## LuYOs6B4 [P6/mmm, #191]
DFT-r2SCAN results
shear modulus μ: 134 GPa
elastic modulus (E): 345 GPa

## Pd2Si [P-62m]
DFT-r2SCAN results
shear modulus μ: 53 GPa
elastic modulus (E): 145 GPa

## RbSrBi [Pnma, #62]
r2SCAN+rVV10 results
shear modulus μ: 10 GPa
elastic modulus (E): 27 GPa

## Rb2LiCuO2 [I4/mmm, #139]
DFT-r2SCAN results
shear modulus μ: 18 GPa
elastic modulus (E): 47 GPa

## V2Be3Ge [P63/mmc, #194], no spin
DFT-r2SCAN results
shear modulus μ: 152 GPa
elastic modulus (E): 354 GPa

## K3Sc3Zr2O10 [Cmcm, #63]
r2SCAN+rVV10 results
shear modulus μ: 41 GPa
elastic modulus (E): 106 GPa

## ScCuGe [P-62m]
DFT-r2SCAN results
shear modulus μ: 75.3 GPa
elastic modulus (E): 185 GPa

## RbKInGa2 [I4/mmm, #139]
DFT-r2SCAN results
shear modulus μ: 14 GPa
elastic modulus (E): 35 GPa

## GdScN2 [R-3m, #166]
DFT-PBE results
shear modulus μ: 118 GPa
elastic modulus (E): 288 GPa

## Pd6PtZn2Tl [Cmmm, #65]
DFT-r2SCAN results
shear modulus μ: 42 GPa
elastic modulus (E): 116 GPa

## Cd3O2Cl2 [P21/c, #14]
DFT-r2SCAN results
shear modulus μ: 23 GPa
elastic modulus (E): 62 GPa

## Rb2Ti4O9 [C2/m, #12]
r2SCAN+rVV10 results
shear modulus μ: 41 GPa
elastic modulus (E): 105 GPa

## Ba2Pd15Ag2 [R-3m, #166]
DFT-r2SCAN results
shear modulus μ: 42 GPa
elastic modulus (E): 113 GPa

## epsilon-FeO(OH)
DFT-r2SCAN results
shear modulus μ: 85 GPa
elastic modulus (E): 212 GPa

## Th6InAlC2 [Fm-3m, #225]
DFT-r2SCAN results
shear modulus μ: 54.9 GPa
elastic modulus (E): 137 GPa

## CuCrO2 [P63/mmc]
DFT-r2SCAN results
shear modulus μ: 60 GPa
elastic modulus (E): 161 GPa

## W2NiIr4Ga [I4/mmm, #139]
DFT-r2SCAN results
shear modulus μ: 152 GPa
elastic modulus (E): 388 GPa

## Ta2TcB2 [P4/mbm, #127]
DFT-r2SCAN results
shear modulus μ: 208 GPa
elastic modulus (E): 510 GPa

## Rb2TcI6 [I4/m, #87]
r2SCAN+rVV10 results
shear modulus μ: 5 GPa
elastic modulus (E): 13 GPa

## LiAlTiO4 [Pmc21, #26]
r2SCAN+rVV10 results
shear modulus μ: 88.2 GPa
elastic modulus (E): 228 GPa

## CaCo2Ge2 [I4/mmm, #139]
DFT-r2SCAN results
shear modulus μ: 71 GPa
elastic modulus (E): 174 GPa

## Mn2(SO4)3 [P-1, #2]
r2SCAN+U results
shear modulus μ: 29.1 GPa
elastic modulus (E): 73 GPa

## PdPtSi [P-62m, #189]
DFT-PBE results
shear modulus μ: 50 GPa
elastic modulus (E): 137 GPa

## MgTi2Tc [Fm-3m]
DFT-r2SCAN results
shear modulus μ: 14 GPa
elastic modulus (E): 40 GPa